Simulation summary

crystal, system, method, remark, result
gaseous CF2BrI, name: bromodifluoroiodomethane, B2GP-PLYP-D3(BJ)//ωB97X-D3(BJ), not checked against measurements, vertical first electron affinity 0.37 eV; EA_ad 1.53 eV; VDE of the anion 2.72 eV
gaseous IBr, name: iodine monobromide, r²SCAN-D4//ωB97X-D3(BJ), "not checked against measurements; probably a little low, as the bonds to iodine come out too short", vertical first electron affinity 1.58 eV; VDE of the anion 3.47 eV
gaseous SiHCl, name: chlorosilylene, ωB97M-V//ωB97X-D3(BJ), not checked against measurements, vertical first electron affinity 0.86 eV; VDE of the anion 1.18 eV
gaseous GeCl2I, name: dichloroiodogermyl radical, ωB97M-V//ωB97X-D3(BJ), "not checked against measurements; probably a little low, as the bonds to iodine come out too short", vertical first electron affinity 2.95 eV; VDE of the anion 4.27 eV
gaseous CuF(vtms), name: fluoro(vinyltrimethylsilane)copper, r²SCAN-D4//ωB97X-D3(BJ), not checked against measurements, vertical first electron affinity 0.16 eV; EA_ad 0.61 eV; VDE of the anion 1.04 eV
gaseous GaI2, name: gallium diiodide, ωB97M-V//ωB97X-D3(BJ), "not checked against measurements; probably a little low, as the bonds to iodine come out too short", vertical first electron affinity 2.47 eV; VDE of the anion 3.52 eV
gaseous PtI, name: platinum monoiodide, r²SCAN-D4//ωB97X-D3(BJ), "not checked against measurements; includes a large, rough spin-orbit shift; probably a little low, as the bonds to iodine come out too short", vertical first electron affinity 2.33 eV
gaseous IrO, name: iridium monoxide, B2GP-PLYP-D3(BJ)//ωB97X-D3(BJ), "not checked against measurements; includes a large, rough spin-orbit shift; a ground state's spin is unsure", vertical first electron affinity 2.01 eV; EA_ad 2.02 eV
gaseous SrI, name: strontium monoiodide, r²SCAN-D4//ωB97X-D3(BJ), "not checked against measurements; the neutral has a lower form; probably a little low, as the bonds to iodine come out too short", vertical first electron affinity 0.99 eV
gaseous AlH2Br, name: bromodihydridoaluminium, PBE0-D3(BJ)//ωB97X-D3(BJ), not checked against measurements, vertical first electron affinity 0.31 eV; EA_ad 0.83 eV; VDE of the anion 1.69 eV
gaseous VOCl3, name: trichlorooxovanadium, ωB97M-V//ωB97X-D3(BJ), "not checked against measurements; unsure, as CCSD(T) disagrees", vertical first electron affinity 3.19 eV; EA_ad 3.80 eV; VDE of the anion 4.30 eV
gaseous TeI3, name: tellurium triiodide, B2GP-PLYP-D3(BJ)//ωB97X-D3(BJ), "not checked against measurements; probably a little low, as the bonds to iodine come out too short", vertical first electron affinity 2.86 eV; VDE of the anion 3.76 eV
gaseous NiBr, name: nickel monobromide, ωB97M-V//ωB97X-D3(BJ), not checked against measurements; the double hybrid and the other functionals disagree, vertical first electron affinity 1.28 eV
gaseous MoI5, name: molybdenum pentaiodide, B2GP-PLYP-D3(BJ)//ωB97X-D3(BJ), "not checked against measurements; probably a little low, as the bonds to iodine come out too short", vertical first electron affinity 3.03 eV; VDE of the anion 3.53 eV
gaseous SnHI3, name: hydridotriiodotin, B2GP-PLYP-D3(BJ)//ωB97X-D3(BJ), "not checked against measurements; probably a little low, as the bonds to iodine come out too short", vertical first electron affinity 1.10 eV; VDE of the anion 2.86 eV
gaseous RuO3F, name: fluorotrioxoruthenium, B2GP-PLYP-D3(BJ)//ωB97X-D3(BJ), not checked against measurements, vertical first electron affinity 2.89 eV; EA_ad 3.49 eV
gaseous IrF6, name: iridium hexafluoride, r²SCAN-D4//ωB97X-D3(BJ), "not checked against measurements; includes a large, rough spin-orbit shift", vertical first electron affinity 4.80 eV; EA_ad 5.15 eV; VDE of the anion 5.33 eV
gaseous FeCl(CO)4, name: tetracarbonylchloroiron, r²SCAN-D4//ωB97X-D3(BJ), not checked against measurements; the double hybrid and the other functionals disagree, vertical first electron affinity 1.98 eV; EA_ad 2.85 eV; VDE of the anion 3.54 eV
gaseous TaO, name: tantalum monoxide, r²SCAN-D4//ωB97X-D3(BJ), "not checked against measurements; includes a large, rough spin-orbit shift", vertical first electron affinity 0.83 eV; EA_ad 0.87 eV; VDE of the anion 0.93 eV
gaseous TiI2, name: titanium diiodide, CCSD(T)//ωB97X-D3(BJ), "not checked against measurements; probably a little low, as the bonds to iodine come out too short", vertical first electron affinity 1.34 eV
gaseous TaCl, name: tantalum monochloride, ωB97M-V//ωB97X-D3(BJ), not checked against measurements; a ground state's spin is unsure, vertical first electron affinity 1.00 eV; EA_ad 1.12 eV
gaseous HfH(NMe2), name: (dimethylamido)hydridohafnium, B2GP-PLYP-D3(BJ)//ωB97X-D3(BJ), not checked against measurements; the spin-orbit correction may lower a closed shell slightly too much; spin-contaminated, vertical first electron affinity -0.01 eV; EA_ad 0.07 eV
gaseous SnCl3I, name: trichloroiodotin, B2GP-PLYP-D3(BJ)//ωB97X-D3(BJ), "not checked against measurements; probably a little low, as the bonds to iodine come out too short", vertical first electron affinity 1.50 eV; VDE of the anion 3.51 eV